amorphous ternary oxide containing indium and gallium in a mole ratio of 1 to 2, O atom (of those within 4 Å) whose 1s level changes most at an O vacancy (charge 0) by LAK with a full core hole on r²SCAN geometries (remark: such values missed their lab check; a learned potential made the glass; some sites may ionize in a larger cell; some sites include a lasting rearrangement of the glass) -> normalized first moment of the O K-edge absorption spectrum over 528–548 eV (1 eV broadening, calibrated to the measured ZnO peak, 4-site average for O bound to 3 Ga) 538.84 eV, site-averaged O K-edge NEXAFS centroid for the 9 atoms with a first coordination shell of 2 In and 1 Ga (528–548 eV window, 1 eV broadening, calibrated to the experimental peak position of ZnO) 538.47 eV, site-averaged O K-edge NEXAFS centroid for the 3 atoms with a first coordination shell of 2 In and 2 Ga (528–548 eV window, 1 eV broadening, calibrated to the experimental peak position of ZnO) 538.54 eV, site-averaged O K-edge NEXAFS centroid for the 14 atoms with a first coordination shell of 1 In and 2 Ga (528–548 eV window, 1 eV broadening, calibrated to the experimental peak position of ZnO) 538.75 eV, ΔE_onset at the O K absorption edge (same atom, with defect minus without), mean over 33 sites -0.27 eV, displacement of the oxygen K-edge absorption threshold energy from the same atom's defect-free value, minimum over 33 sites -0.86 eV
amorphous In-Ga-Zn oxide (In:Ga:Zn = 1:1:4), hydroxyl's O at interstitial H (charge +1) by r²SCAN with a full core hole (remark: such values missed their lab check; a learned potential made the glass; most sites include a lasting rearrangement of the glass) -> site-averaged O K-edge NEXAFS centroid for the 6 atoms with a first coordination shell of 1 In and 2 Zn (528–548 eV window, 1 eV broadening, calibrated to the experimental peak position of ZnO) 539.53 eV, normalized first moment of the O K-edge absorption spectrum over 528–548 eV (1 eV broadening, calibrated to the measured ZnO peak, 5-site average for O bound to 3 Zn) 539.42 eV, ΔE_onset at the O K absorption edge (same atom, with defect minus without), mean over 23 sites 1.75 eV, displacement of the oxygen K-edge absorption threshold energy from the same atom's defect-free value, minimum over 23 sites 1.24 eV, shift of the O K-edge absorption threshold with respect to the same atom in the absence of the defect, maximum across 23 sites 2.39 eV, O K-edge onset shift std. dev. (1σ, 23 sites) 0.25 eV